First-principles data

substrate-free HfO$_{2}$ film with a thickness of 4 cation layers, cut parallel to the (001) plane of the polar Pca21 crystal, polar axis c, with 1 × (OH⁻ added on the positive face and H⁺ added on the negative face) per 26 Å² cell by r2SCAN on r2SCAN+rVV10 geometries (remark: not checked against measurements) => surface energy γ (mean of both faces, relative to the crystal and free H2O at 0 K) 1.35 J/m^2, relative energy (references: bulk monoclinic P21/c and free H$_{2}$O, 0 K) 613.6 meV per cation, polymorph energy of the bulk from which the slab was cut, measured from the monoclinic (P21/c) bulk 61.7 meV per cation